Crystal & Symmetry & System & Theory & Remark & Result \\
\hline
Bi1 F5 O1 Tl2 & I4mm & on the lattice of Cs2BiOF5 & HSE06 & - & theoretical minimum direct energy gap 3.901 eV \\
As2 Cs1 K2 Rb1 Zn1 & R3m & - & r²SCAN & - & atomic volume 40 Å^3/atom \\
potassium tin hydride (K2SnH6) & Fm-3m & - & PBEsol & without LO-TO splitting & highest-frequency Γ mode without LO–TO splitting 1525 cm^-1 \\
magnesium zinc cadmium sulfide (MgZnCdS3) & P1 & - & MACE-MPA-0 (machine-learned potential) & - & G_VRH 21.65 GPa; isotropic Young's modulus in the Voigt–Reuss–Hill (VRH) scheme 57.82 GPa; Poisson's ratio (Voigt–Reuss–Hill average) 0.335; polycrystalline longitudinal sound velocity 4.938 km/s; shear sound speed (polycrystalline) 2.458 km/s; Debye temperature (elastic) 288.6 K \\
HgZn4SSe4 & R3m & -1% biaxial strain in the (10-10) plane & PBEsol & - & strain energy per atom 1.547 meV atom⁻¹; average of the two in-plane principal stresses (tension taken as positive) -1.089 GPa \\
B1 S3 Sc1 & R-3c & - & PET-MAD-S 1.6 (machine-learned potential) & - & atomic volume 19 Å^3/atom \\
Al5 As1 Sb4 & R3m & +0.75% shear strain between [0001] and [11-20] & HSE06 & - & mean nearest-neighbor separation 2.603 angstrom; shortest As nearest-neighbour distance 2.471 angstrom; distance from arsenic to the furthest atom in its first coordination sphere 2.582 angstrom \\
Mg5 S1 Se2 Te2 & Cm & - & PBEsol & - & average electron effective mass 0.19 m_0 \\
Ba4Te3O & Pm-3m & - & revPBE0 & doubtful: it includes the strain energy of another functional's geometry & enthalpy of mixing ΔH_mix from the Fm-3m end members BaO and BaTe 323.3 meV atom⁻¹ \\
titanium molybdenum carbide (Ti2MoC) & C2/m & on the lattice of Ti2NbC & r²SCAN & without LO-TO splitting & highest-frequency Γ mode without LO–TO splitting 619 cm^-1 \\
hafnium zirconium titanium oxide (HfZr2TiO8) & I-42m & - & r²SCAN & - & atomic volume 11 Å^3/atom \\
Nb4InC2Se & P-6m2 & - & r²SCAN & - & phonon resistivity ρ_ph perpendicular to c at T = 300 K 23.38 micro-ohm cm; 300 K lattice-scattering resistivity along c 106.2 micro-ohm cm; electron-phonon mass enhancement parameter λ 0.569; electron mean free path at 300 K 4.723 nm \\
intermetallic Rh2CuAl5 & Pm & - & MACE-MPA-0 (machine-learned potential) & - & G_VRH 58.54 GPa; isotropic Young's modulus in the Voigt–Reuss–Hill (VRH) scheme 153.5 GPa; Poisson's ratio (Voigt–Reuss–Hill average) 0.311; polycrystalline longitudinal sound velocity 6.021 km/s; shear sound speed (polycrystalline) 3.152 km/s; Debye temperature (elastic) 433.1 K \\
RbCa2Cl5 & Immm & at 3 GPa & r²SCAN & without LO-TO splitting & highest-frequency Γ mode without LO–TO splitting 294 cm^-1 \\
zinc hafnium fluoride (ZnHfF6) & Fm-3m & - & r²SCAN & - & average electron effective mass 0.59 m_0 \\
Ba2OsBiO6 & R-3 & at 1.5 GPa & r2SCAN+SOC & not the ground state & largest single-site spin moment (m_max) 2.043 μB; magnitude of the largest atomic orbital magnetic moment 0.081 μB \\
Ti2N (dititanium nitride) & P-31m & - & PET-OMat-S (machine-learned potential) & without LO-TO splitting & highest-frequency Γ mode without LO–TO splitting 558 cm^-1 \\
As1 B4 N2 P1 & P3m1 & - & r²SCAN & - & atomic volume 9 Å^3/atom \\
yttrium aluminum nitride (YAlN2) & P3m1 & +3% uniaxial strain along [1-100], other dimensions held & DD-RSH-CAM & - & theoretical electronic band gap 3.0 eV \\
Ti2Ge5C7 & R3m & - & PBEsol & - & bulk modulus B_0 177 GPa \\
potassium sodium gold phosphide (KNa2Au3P2) & R-3m & +4.5% shear strain between [1-100] and [0001] & HSE06 & - & theoretical electronic band gap 0.9 eV \\
GeSe2 (germanium diselenide) & I4/mcm & - & r²SCAN & - & density of states N(E) averaged over approximately E_F ± 0.2 eV 0.053 states/eV per atom \\
tantalum gallium carbide (Ta2GaC) & R3m & - & HSE06 & without LO-TO splitting & highest-frequency Γ mode without LO–TO splitting 685 cm^-1 \\
palladium platinum arsenide (PdPt2As2) & R-3m & - & PET-OMat-S (machine-learned potential) & - & atomic volume 18 Å^3/atom \\
cesium cadmium zinc fluoride (Cs2CdZnF6) & Fm-3m & - & HSE06 & - & density ρ 5.560 g/cc; mean nearest-neighbor separation 2.308 angstrom; length of lattice vector a 8.734 angstrom; mean interatomic distance between cesium and its 12 nearest neighbouring atoms 3.089 angstrom \\
Ba1 H1 Li1 S1 & P4/nmm & - & r²SCAN & doubtful & hole effective mass (harmonic mean over directions) 1.048 m_0 \\
O1 S8 W3 & Cmmm & - & GFN1-xTB (tight binding) & - & density of states N(E) averaged over approximately E_F ± 0.4 eV 0.486 states/eV per atom \\
Al2 Ir3 Mn3 Ta3 Tl1 & Imm2 & - & HSE06 & - & atomic volume 15 Å^3/atom \\
yttrium tantalum sulfide (Y3TaS7) & Cmcm & - & MACE-MPA-0 (machine-learned potential) & - & bulk modulus B_0 77 GPa \\
Cl1 Cs4 I4 K1 & Immm & - & SCAN+rVV10 & doubtful: it includes the strain energy of another functional's geometry & enthalpy of mixing ΔH_mix from the Immm end members Cs5ClI4 and K5ClI4 9.077 meV atom⁻¹ \\
Au2 Ge1 S3 & Cc & - & PBEsol & doubtful: the gap is so narrow that the bands may be inverted & hole effective mass (harmonic mean over directions) 0.362 m_0 \\
gallium aluminum nitride (GaAl3N4) & P-4m2 & - & PET-OMAD-S+D3(BJ) (machine-learned potential) & - & atomic volume 11 Å^3/atom \\